r2SCAN+D3(BJ) run on Hf₂SSe₂Te (space group P3m1, No. 156), S_Se⁰ (site 1 of 2), simulation box of 24 atoms (remark: doubtful) finished: density of states within about 0.4 eV of the Fermi energy = 0.117 states/eV per atom